Calculated properties

We ran r2SCAN+rVV10 on the etch step (*Si)(*SiH)2SiH + HF(g) → (*Si)(*SiH)2SiF + H2(g) (HF replacing H) on Si(110) surface with each topmost Si atom bonded to one H atom (simulation box with 1.25 nm² in-plane area) (remark: this method missed its lab check on barriers) and found that its activation energy from the adsorbed state is 1.36 eV, its transition state energy ETS referenced to the free reactants is 1.23 eV and its Ea,rev (from adsorbed products) is 2.26 eV.
We ran r2SCAN+rVV10 on the etch step (*O)2SiF(OH) + HF(g) + NH3(g) → (*O)SiF2(OH) + *OH + NH3(g) (HF breaking the Si-O back bond, with NH3 as the proton's relay) on a-SiO2 surface, OH coverage 4.1 nm⁻² (reactant-state bonds at one Si centre: r(Si–F) = 1.59 Å, r(Si–O) = 1.59/1.61/1.63 Å, cell area = 1.45 nm²) (remark: this method missed its lab check on barriers; one patch of a glass that a learned potential made; one site of one small amorphous model; the reference surface relaxed to a lower form; the surface is metastable, as it has a lower form) and found that its activation energy from the adsorbed state is 0.48 eV, its apparent activation barrier relative to the separated reactants is -1.12 eV and its reverse barrier from an intermediate is 0.31 eV.